1. Tl6SI4 (P4/mnc), neutral Tl-site vacancy (site 1 of 2), 44-site supercell, all Δμ = 0 relative to the elemental phases: r2SCAN+rVV10 ΔEf 1.88 eV
2. Mg3Y3AuAgCu (P3), neutral Cu-on-Mg antisite, cell size N_atoms = 27: hybrid DFT (HSE06) average DOS within approximately ±0.4 eV of the Fermi level 0.654 states/eV per atom
3. Sn3Si3N8 (C2), neutral N vacancy (site 3 of 4), 28-atom cell: hybrid DFT (HSE06) largest displacement magnitude among host-lattice atoms 0.366 Å
4. Y3AuZn2Al3 (P-62m): DFT (r2SCAN) unit-cell parameter a 7.033 Å, cell length c 4.263 Å, D_calc 6.141 g/cc, average nearest-neighbor distance ⟨dNN⟩ 2.804 Å, Al–neighbour distance averaged over the 12 closest atoms 3.043 Å
5. GaBP2 (Pmc21), neutral native Ga interstitial, cell size N_atoms = 32: r2SCAN+D3(BJ)-ATM total spin moment ms of the cell 1 μB, largest atomic spin magnetic moment 0.096 μB
6. FeSi2 (Cmce), Cl substitutional on Fe (site 2 of 2), on 1 of 16 sublattice sites: MVS total spin moment ms of the cell 0.981 μB, largest atomic spin magnetic moment 0.371 μB
7. Cu2GeS3(010) surface (Cmc21), 9.6 Å thick film: DFT-PBEsol γ_surf 0.38 J m-2
8. Sn2PtS4Se2, neutral S vacancy (site 2 of 4) in a sheet, 27-atom cell, from the pure elements: DFT (r2SCAN) ΔEf 2.14 eV
9. Pb3O4 (Pbam), B substitutional on O (4-fold site), on 1 of 16 sublattice sites: DFT (LDA) (remark: doubtful: it relaxed to a cell whose proportions differ from the given one's by over 8%) substitution energy E_sub 6.35 eV
10. FeRhSe2 (P-4m2): DFT (LDA) (remark: doubtful: it includes the strain energy of another functional's geometry) ΔHf -0.23 eV atom⁻¹
11. Ba2UNiO6 (Fm-3m), neutral U-site vacancy, 40-site supercell, all Δμ = 0 relative to the elemental phases: DFT-PBEsol (remark: doubtful) ΔEf 12.77 eV
12. Sr2Ag (I4/mcm), (101) surface, 10.5 Å film: hybrid DFT (HSE06) workfunction 2.58 eV
13. TiMoSi (Pnma), (001) surface, 12.0 Å film: r2SCAN+D3(BJ)-ATM workfunction 4.45 eV
14. scrutinyite (PbO2), (010)-oriented surface, 8.9 Å thick film: hybrid DFT (HSE06) (remark: doubtful: it includes the strain energy of another functional's geometry) γ_surf 0.95 J m-2
15. ordered In0.125Al0.875P0.5As0.5 (Pm), neutral P-site vacancy (site 4 of 4), cell size N_atoms = 32: hybrid DFT (HSE06) calculated highest occupied to lowest unoccupied eigenvalue gap 0.000 eV
16. Ti4VN4 (I4/m), (001) surface, 4.2 Å film: vdW-DF-C09 (remark: doubtful: it includes the strain energy of another functional's geometry) γ_surf 2.16 J m-2
17. FeRh4ZnIn2 (P4/mmm), Sn substitutional on In (site 1 of 2), doped with 25% tin: DFT-PBEsol unit-cell parameter a 4.367 Å, cell length c 6.158 Å, mean dopant–neighbour distance over the 8 closest atoms 2.659 Å, volumetric strain based on volume per atom 0.097 %
18. IrRh2Al4 (Cmmm): DFT (r2SCAN) unit-cell parameter a 5.774 Å, b 8.468 Å, cell length c 4.214 Å, D_calc 8.155 g/cc, average nearest-neighbor distance ⟨dNN⟩ 2.558 Å, Rh–neighbour distance averaged over the 12 closest atoms 2.679 Å
19. CsVCl6(110) surface (F-43m), 14.2 Å thick film: HISS calculated bandgap energy 2.54 eV
20. V5Mn6Si(010) surface (Cmmm), 6.0 Å thick film: DFT (r2SCAN) (remark: doubtful) workfunction 4.67 eV
21. RuCo8S8 (I4/mmm), Se substitutional on S (4-fold site), on 1 of 16 sublattice sites: DFT (r2SCAN) unit-cell parameter a 6.943 Å, cell length c 9.825 Å, mean dopant–neighbour distance over the 4 closest atoms 2.220 Å, volumetric strain based on volume per atom 1.159 %
22. Hf4C2SO (C2/m): DFT-PBEsol average DOS within approximately ±0.4 eV of the Fermi level 0.266 states/eV per atom
23. InGaAlP3 (P21): DD-r2SCANH calculated max. energy gap near EF 2.434 eV, calculated highest occupied to lowest unoccupied eigenvalue gap 2.434 eV
24. NbW2MoS8 (Imm2), Ga substitutional on W, on 1 of 4 sublattice sites: rev-vdW-DF2 average DOS within approximately ±0.4 eV of the Fermi level 0.519 states/eV per atom